Calculated properties

With PET-MAD-S 1.6 (machine-learned potential), we obtain for Cd₃STeSe (space group Cm) a transverse elastic wave velocity in the polycrystal of 1.659 km s⁻¹ and a Debye temperature (elastic) of 179.6 K.
Calculations on CdIn₂GeSb₂As₂ (space group Fmm2) with PBEsol yield a transverse elastic wave velocity in the polycrystal of 2.008 km s⁻¹ and a Debye temperature (elastic) of 216.0 K.
With PBEsol, we obtain for Ag₂ZnSiSe₃S (space group Pmn2₁) a transverse elastic wave velocity in the polycrystal of 1.897 km s⁻¹ and a Debye temperature (elastic) of 224.9 K.
Calculations on V₂Co (space group Fmmm) with PBEsol yield a transverse elastic wave velocity in the polycrystal of 3.036 km s⁻¹ and a Debye temperature (elastic) of 446.7 K.
With PET-OMat-S (machine-learned potential), we obtain for Cs2K2BeBi2 (space group R3m) a transverse elastic wave velocity in the polycrystal of 1.226 km s⁻¹ and a Debye temperature (elastic) of 110.1 K.
With Stillinger-Weber (force field), we obtain for ZnHgSSe (space group Cc) a transverse elastic wave velocity in the polycrystal of 2.039 km s⁻¹ and a Debye temperature (elastic) of 236.2 K.
With LC-ωPBE, we obtain for BaCa₂Zn₃O₃S₃ (space group R3) a transverse elastic wave velocity in the polycrystal of 2.923 km s⁻¹ and a Debye temperature (elastic) of 369.2 K.
Calculations on CsRbLi₄Br₆ (space group C2/m) with PBEsol yield a transverse elastic wave velocity in the polycrystal of 1.642 km s⁻¹ and a Debye temperature (elastic) of 180.8 K.
With PET-OMAD-S (machine-learned potential), we obtain for CuAgGa₂Se₄ (space group I-4) a transverse elastic wave velocity in the polycrystal of 1.944 km s⁻¹ and a Debye temperature (elastic) of 229.1 K.
Calculations on ZnScAlSe₃Te (space group P1) with PBEsol yield a transverse elastic wave velocity in the polycrystal of 1.678 km s⁻¹ and a Debye temperature (elastic) of 187.3 K.
With PBEsol, we obtain for Nb₃CoMo₄ (space group P4/mmm) a transverse elastic wave velocity in the polycrystal of 2.892 km s⁻¹ and a Debye temperature (elastic) of 388.0 K.
Calculations on BaBSe3 (space group P1) with r²SCAN yield a transverse elastic wave velocity in the polycrystal of 1.532 km s⁻¹ and a Debye temperature (elastic) of 165.1 K.